Simulation summary

monoclinic As3Se2 (C2/m, No. 12) | rev-vdW-DF2 | volume 27.4 Å^3/atom
ZnAl4As4Se (R3m) | DFT-HSE06 | computed smallest direct band-gap energy Eg,dir 2.53 eV
tetragonal CaRhH2 (calcium rhodium hydride) (P4/mmm, No. 123) | DFT-r2SCAN | computed E_gap 0.00 eV
orthorhombic Sc3Mn2Ga6 intermetallic (Pnma, No. 62), (0 1 1) surface plane | DFT-r2SCAN (remark: on the Sc side of (011), N next to Sc, H to Ga and Sc) | r2SCAN NH3* dissociation barrier 0.80 eV | r2SCAN dissociative adsorption energy of NH3 (adjacent fragments) -2.18 eV | transition-state (TS) energy for NH3 splitting at the r2SCAN level -0.442 eV
tetragonal Mn3Ge (I4/mmm, No. 139), (1 1 2) surface plane | RPBE (remark: on (112), next to Ge and Mn) | dissociative chemisorption energy of N2 with fragments on neighbouring sites at the RPBE level -0.34 eV
Al7RhRu8O32 (P-1) | DFT-HSE06 | computed E_gap 0.00 eV
tetragonal BaWO4 | r2SCAN+rVV10 | E_surf of the energetically most favourable (001) termination 0.576 J/m2
tetragonal CeRhGe3 (cerium rhodium germanide) (I4mm, No. 107) | DFT-r2SCAN | volume 19.5 Å^3/atom